Calculated properties

- WO$_3$ (amorphous), reaction W-O + HCl → W-Cl + H-O of one molecule with one W-O bond, arithmetic mean across 3 typical bonds: rev-vdW-DF2 on r2SCAN+rVV10 geometries (remark: the same calculation in r2SCAN+rVV10 missed its lab check on reaction energies; a learned potential made the glass; its cells are open ones, with large voids; the search is unsure in glasses with a metal; at some sites the attacked bond doesn't fully break) reaction energy (from the free gas and the empty glass, negative if favourable) -0.01 eV
- Si3H8 adsorbed on Si-terminated MnP-type RhSi(011) (axes b < a < c) precovered with 4.4 PF3 per nm², 1.58 nm² cell: r2SCAN+rVV10//rev-vdW-DF2 (remark: the same calculation in rev-vdW-DF2 missed its lab check on clean surfaces; it may split as it lands) adsorption energy (negative if bound) -0.42 eV
- single Mo atom adsorbed at an A-type, square-microfaceted step of Pt(111): GGA-PBEsol (remark: the same calculation in r2SCAN+rVV10 missed its lab check on metal adatoms; the adatom is metastable, as it's lower once it enters or rearranges the surface; functionals disagree on its spin) adsorption energy at the step's foot, from the free atom (negative if bound) -6.832 eV
- gaseous IrBr, name: iridium monobromide: binary-encounter-Bethe (BEB) theory on G0W0 levels//ωB97X-D3(BJ) (remark: not checked against measurements) total electron-impact ionization cross section at 10 eV 0.395 Å², total electron-impact ionization cross section at 12 eV 1.54 Å², total electron-impact ionization cross section at 15 eV 3.71 Å², total electron-impact ionization cross section at 20 eV 6.55 Å², total electron-impact ionization cross section at 30 eV 9.77 Å², total electron-impact ionization cross section at 50 eV 11.8 Å²
- the aqueous cleavage of the Si-Si bond of SiH2(NH2)-SiH3 (a cluster model of silicon-rich nitride) by OH⁻, 3 further explicit waters, etchant at 1 mol/L, associative path: ωB97M-V/C-PCM//B3LYP-D4 (remark: this method missed its lab check) Gibbs energy of the product complex relative to the separated reactants (25 °C) -96.4 kJ/mol
- a-SiO$_2$ carrying 2.1 trimethylsilyloxy groups and 2.1 OH per square nanometre, O atom (in O3; bonded to O, and to Si of the surface) of reacted O3 (turned into CH3O3 (with CH3 from the slab, on Si)), surface coverage 0.69 nm⁻²: r2SCAN ΔSCF on r2SCAN+rVV10 geometries (remark: not checked against measurements; one small patch, and a learned potential made the glass; the surface is metastable, as it has a lower form; other products may be lower) core-level O 1s binding-energy shift (relative to O bonded to O in gaseous O3) -4.24 eV, initial-state part of the O 1s shift (relative to O bonded to O in gaseous O3) -2.41 eV, final-state (screening) part of the O 1s shift (relative to O bonded to O in gaseous O3) -1.83 eV
- clean p(2×2)-reconstructed Ge(100) surface with asymmetric (buckled) dimers after uptake of 1.6 S atoms/nm², reaction S(g) → S(surface), surface unit cell of 1.28 nm²: r2SCAN+rVV10 (remark: this method missed its lab check on metals; a rebuilt layer, which a real surface needn't reach) mean reaction energy (from zero up to this coverage) -4.16 eV
- amorphous oxide with a metal composition of In:Ga:Zn = 1:2:1, O atom (bonded to 2 In and 2 Ga; 3.93 Å from the defect) at interstitial H (charge -1; as a hydroxyl; nearest metals Zn at 2.3 Å, Ga at 2.6 Å, In at 2.7 Å, In at 2.7 Å and In at 2.8 Å): LAK on r2SCAN geometries (remark: such values missed their lab check; a learned potential made the glass; metals trap two of the electrons, and in HSE06 such forms are almost never as stable as charge +1; includes a lasting rearrangement of the glass) quadrupole coupling C_Q of ¹⁷O 3.68 MHz